First-principles data

According to WC, tetragonal PdZnAl₄ intermetallic (I422, no. 97) (remark: doubtful: it includes the strain energy of another functional's geometry) has a formation energy of -0.28 eV/atom.
According to DFT-LDA, In3NAs2 (P3m1) has a volume of 23.0 Å³/atom.
According to PET-OMAD-S (machine-learned potential), a 2D slab of monoclinic TaSnTe₄ (tantalum tin telluride) (P2/m, no. 10) (1 layer) (remark: doubtful: it includes the strain energy of another functional's geometry) has a formation energy of -0.17 eV/atom.
According to DFT-LDA, a 2D slab of rhombohedral chromium silicon telluride (CrSiTe₃) (R-3, no. 148) (3 layers) has a largest spin moment on one atom of 3.568 μB.
At the GGA-PBE level, Ni3PdPt2Si3 (Amm2) shows a volume of 13.3 Å³/atom.
At the GGA-PBEsol level, the (001) surface plane of orthorhombic CoWP (cobalt tungsten phosphide) (Pnma, no. 62) (13.4 Å film) shows a surface energy of 2.83 J/m2.
At the GGA-PBEsol level, monoclinic SnGe₂N₄ (P2₁/m, no. 11) shows a shear modulus (Hill average) of 54.45 GPa, a Young's modulus (Hill average) of 146.7 GPa, a highest zone-centre vibration of the computed cell of 881.2 cm⁻¹, an energy of mixing from Ge3N4 and Sn3N4 in the P63/m structure of 34.90 meV/atom, a Poisson's ratio (Hill average) of 0.347 and a Vickers hardness (empirical estimate) of 8.222 GPa.
According to DFT-LDA, an Ag substitutional on Cd (Ag_Cd) in cubic Cd₄SeS₃ (P-43m, no. 215) (1 in 16) has a calculated widest gap near the Fermi level of 0.546 eV and a calculated gap between filled and empty levels of 0.000 eV.
At the MACE-MPA-0 (machine-learned potential) level, trigonal Mg₂CdZn₃O₆ (magnesium cadmium zinc oxide) (P31m, no. 157) shows a bulk modulus of 112 GPa.
At the rev-vdW-DF2 level, trigonal Sc₂Ge₂Te₅ (P-3m1, no. 164) shows a calculated widest gap near the Fermi level of 0.650 eV and a calculated gap between filled and empty levels of 0.650 eV.
According to GGA-PBE, the (010) surface plane of orthorhombic WMo₂ intermetallic (Fmmm, no. 69) (11.2 Å film) has a mean distance to the nearest neighbour of 2.681 Å, a distance between the film's outermost nuclei of 8.806 Å and a shortest distance between two atoms of 2.662 Å.
According to GGA-PBEsol, triclinic CdHgSe₂ (cadmium mercury selenide) (P1, no. 1) has a lattice constant a of 4.325 Å, a lattice constant b of 7.479 Å and a lattice constant c of 11.41 Å.
At the GGA-PBEsol level, Ti2CO (R-3m) (remark: without LO-TO splitting) shows a highest zone-center phonon of 699 cm-1.
At the DFT-LDA level, the (11-20) surface of Al2O3 (R-3) (7.3 Å film) (remark: doubtful: it includes the strain energy of another functional's geometry) shows a surface energy of 2.23 J/m2. Experiment gives Al2O3 (phase not stated) a mean surface energy of 0.905 J/m² (polycrystal).
According to GGA-PBEsol, the (110) surface of AgSe (F-43m) (6.2 Å film) has a mean distance to the nearest neighbour of 2.494 Å, a distance between the film's outermost nuclei of 4.577 Å and a shortest distance between two atoms of 2.476 Å.
According to GGA-PBEsol, the (100) surface plane of tetragonal TiGeSb (P4/nmm, no. 129) (5.5 Å film) has a density of states within about 0.2 eV of the Fermi level of 0.900 states/eV per atom.